DFT results

Task: estimate the r2SCAN on HSE06 geometries result for an oxygen–hafnium divacancy in baddeleyite-type HfO2 (charge -1, spin 1/2, on the O site with 3 Hf at a mean 2.08 Å, about C1 symmetry, nucleus: Hf with 7 O at 2.01 to 2.26 Å, 2.12 Å from the atom with the most spin) (remark: this charge is never the stable one; the isotropic part lacks core polarization).
Answer: isotropic hyperfine coupling constant of ¹⁷⁷Hf -22.8 MHz and axial hyperfine constant b of hafnium-177 with A∥ = a + 2b -0.83 MHz